Simulation summary

We ran r2SCAN molecular dynamics on the recoil ejection of O from the surface of chlorinated monoclinic HfO2(-111), with 2.3 terminal Cl and 6.9 bridging Cl per nm² (kick along the outward normal to the O atom, which has 4 O-Hf bonds to the surface and lies 3.14 Å below the highest atom, 1.31 nm² cell at 0 K, one trajectory after a recoil of 13.65 eV) and found that its largest force drawing O back toward the surface is 6.71 eV/Å, its vertical rise Δz of O at maximum force is 1.52 Å, its angle between the flight direction and the surface normal as the O comes clear is 15 °, its kinetic energy of O parallel to the surface at the moment of escape is 0.15 eV, its E_kin of the slab at the instant the ejected O clears the surface is 0.85 eV and its displacement of the most displaced slab atom as the oxygen atom clears the surface is 0.96 Å.